| crystal | symmetry | system | theory | remark | result |
|---|---|---|---|---|---|
| Ta | Im-3m | Ca on Ta's site at the top of the slip by 1/2[1-11] on (110) | PBEsol on r2SCAN geometries | not checked against measurements | segregation energy at the site closest to the fault plane (negative = bound) -0.567 eV |
| InP | F-43m | Al on In's site at the intrinsic stacking fault on (111), charge 0 | r2SCAN (VASP) | not checked against measurements | segregation energy at the site closest to the fault plane (negative = bound) 0.014 eV; E_seg at the most stable site near the fault, negative for binding -0.003 eV |